Calculated properties

1. carborundum, vacancy-mediated Sn diffusion on the Si sublattice, 4H, neutral, unpaired electrons: 2: RPA+ on r2SCAN's orbitals (remark: The program warned of lost_moment; this method missed its lab check) Em in the (0 0 1) plane 6.26 eV